Simulation summary

According to DFT-PBEsol, polar orthorhombic (Pca21) Hf0.5Zr0.5O2 with Bi on 12.5% of the cation sites and compensating vacancies on 3.12% of the O sites (stress-free, one quasi-random Hf14Zr14Bi4O62 cell) has a mean static k value at fixed strain of 27.5, a long-axis (a) static dielectric constant, strain-clamped of 23.9, a low-frequency dielectric constant along [010], clamped cell of 28.4 and a static dielectric constant along the polar c axis at fixed strain of 30.2.
According to DFT (LDA), tetragonal (P42/nmc) HfO2 with Ce on 6.25% of the cation sites (clamped to the polar phase's (111) plane at +2% biaxial strain, in its own lowest orientation, one quasi-random Hf30Ce2O64 cell) (remark: the same calculation in r2SCAN+rVV10 missed its lab check; the tetragonal cell is distorted, and is tetragonal only on average) has a mean static k value at fixed strain of 26.1, a static permittivity normal to the film at fixed strain, with its fourfold axis at about 55° to the film's normal of 24.8, a lowest principal clamped static permittivity ε^S of 20.4, an intermediate principal static κ at fixed strain of 27.8 and a greatest principal value of the static relative permittivity tensor at zero strain change of 30.1.
According to DFT (LDA), P42/nmc tetragonal HfO2 containing 6.25% silicon on the metal sites (clamped to the polar phase's (111) plane at +3% biaxial strain, in its own lowest orientation, one quasi-random Hf30Si2O64 cell) (remark: the same calculation in r2SCAN+rVV10 missed its lab check; the tetragonal cell is distorted, and is tetragonal only on average) has a mean static k value at fixed strain of 26.2, a static permittivity normal to the film at fixed strain, with its fourfold axis at about 55° to the film's normal of 22.1, a lowest principal clamped static permittivity ε^S of 20.0, an intermediate principal static κ at fixed strain of 25.5 and a greatest principal value of the static relative permittivity tensor at zero strain change of 33.3.
According to DFT (LDA), anatase TiO2 co-doped with 2 In on Ti and 2 Cl on O sites per 8 formula units (lowest arrangement found, stress-free, space group Cm, the ideal anatase cell's axes a ≤ b, single domain at 0 K and fixed strain) (remark: the same calculation in r2SCAN+rVV10 missed its lab check; the anatase cell is probably only metastable) has a mean static dielectric constant ε_0 of 16.7, a zero-frequency relative permittivity along a of 20.3, a static dielectric constant along b of 13.7 and a static dielectric constant along c of 16.2.
According to DFT-HSE06, tetragonal (P42/nmc) Hf0.5Zr0.5O2 with Gd on 6.25% of the cation sites, Ce on 3.12% of the cation sites and compensating vacancies on 1.56% of the O sites (stress-free, one quasi-random Zr15Hf14Gd2CeO63 cell) (remark: the same calculation in r2SCAN+rVV10 missed its lab check) has a mean static k value at fixed strain of 47.6, a lowest principal clamped static permittivity ε^S of 22.3, an intermediate principal static κ at fixed strain of 46.4 and a greatest principal value of the static relative permittivity tensor at zero strain change of 74.0.
At the DFT (LDA) level, a (100)-oriented anatase TiO2/SnO2 superlattice (1 and 1 cation planes in turn, stress-free, space group Pmma, the ideal anatase cell's axes, single domain at 0 K and fixed strain) (remark: the same calculation in r2SCAN+rVV10 missed its lab check) shows a mean static dielectric constant ε_0 of 40.6, a static ε_r normal to the layers of 50.3, a zero-frequency relative permittivity along a of 50.3, a static dielectric constant along b of 58.0 and a static dielectric constant along c of 13.5.
At the DFT (LDA) level, monoclinic P21/c Hf0.5Zr0.5O2 with 3.12% cation-site Be doping and 1.56% of O sites vacant for charge compensation (clamped to the polar phase's (111) plane at -2% biaxial strain, in its own lowest orientation, one quasi-random Zr16Hf15BeO63 cell) (remark: not checked against measurements; the monoclinic phase is strongly distorted) shows a mean static k value at fixed strain of 22.0, a strain-clamped static permittivity along the film normal, long axis at ~55° and twofold axis at ~55° to the normal, normal within its acute angle of 22.1, a mean high-frequency relative permittivity of 5.09, a lowest principal clamped static permittivity ε^S of 16.8, an intermediate principal static κ at fixed strain of 21.8 and a greatest principal value of the static relative permittivity tensor at zero strain change of 27.4.
According to DFT-PBEsol, anatase TiO2 with 2 Y for Ti and 2 Cl for O in 8 formula units (lowest arrangement found, stress-free, space group P-1, the ideal anatase cell's axes a ≤ b, single domain at 0 K and fixed strain) (remark: the same calculation in r2SCAN+rVV10 missed its lab check; functionals give different forms of the anatase cell) has a mean static dielectric constant ε_0 of 35.4, a zero-frequency relative permittivity along a of 29.9, a static dielectric constant along b of 54.8 and a static dielectric constant along c of 21.3.